DFT results

formula; symmetry; system; method; remark; formation enthalpy [eV]
Ca4GaSb; P4/mmm, no. 123; neutral vacancy on the Sb sublattice, 24-atom cell, μi = μi(pure element); LDA; -; 3.59
ScRh6Ga5; C2/m; neutral Rh vacancy (next to 6 Ga, 6 Rh and 2 Sc), 36-atom cell, from the pure elements; SevenNet-0 (machine-learned potential); -; 1.26
Cu2Sb2Se5; -; neutral antisite Se on the Cu sublattice in a sheet, 36-atom cell, μi = μi(pure element); PBEsol; -; 0.79
Sr2Pt4Ga3Bi; C222, no. 21; neutral antisite Bi on the Ga sublattice (5-fold site), 30-atom cell, μi = μi(pure element); r2SCAN; -; 1.07
CsMg3CdAs3; Pmm2, no. 25; neutral vacancy on the Cs sublattice, 32-atom cell, μi = μi(pure element); r2SCAN+SOC; doubtful: it includes the strain energy of another functional's geometry; 3.20
Hf3Ta2Ge3; P63/mcm; neutral Hf vacancy, 32-atom cell, from the pure elements; PET-MAD-S 1.6 (machine-learned potential); -; 2.93
Pd8Si2P; P-1, no. 2; neutral vacancy on the Si sublattice, 33-atom cell, μi = μi(pure element); HSE06; doubtful: it includes the strain energy of another functional's geometry; 3.09
Ca2Pt3NiSi4; P-4m2; neutral Si interstitial, 30-atom cell, from the pure elements; MS0; doubtful: it includes the strain energy of another functional's geometry; 1.68
ordered Ba0.5Sr0.5Zn; P4/mmm, no. 123; neutral antisite Sr on the Ba sublattice, 32-atom cell, μi = μi(pure element); r2SCAN+D4+SOC; -; 0.02
SnSi3Ge4; Fmm2; neutral Sn-on-Ge antisite (site 4 of 4), 32-atom cell, from the pure elements; r2SCAN; -; 0.57
Al6PAs5; Cm; neutral Al vacancy (site 3 of 4), 36-atom cell, from the pure elements; PBEsol; -; 4.34
NiTeO4; Imma, no. 74; neutral vacancy on the Ni sublattice, 24-atom cell, μi = μi(pure element); r2SCAN+rVV10; "not the ground state; doubtful: it includes the strain energy of another functional's geometry"; 3.19